Task: estimate the DFT-HSE06 result for a lead-on-magnesium substitution (Pb_Mg) in MgO (spin-polarized, total moment 1 μB at charge state +1 and 0 μB at charge state 0) (remark: such values missed their lab check).
Answer: relaxation energy (charge +1, from the geometry of charge 0) 1.15 eV, Huang Rhys factor (charge +1, from the geometry of charge 0) 14, effective phonon energy (charge +1, along the +1/0 configuration coordinate) 76 meV, relaxation energy (charge 0, from the geometry of charge +1) 1.23 eV, Huang Rhys factor (charge 0, from the geometry of charge +1) 15 and effective phonon energy (charge 0, along the +1/0 configuration coordinate) 79 meV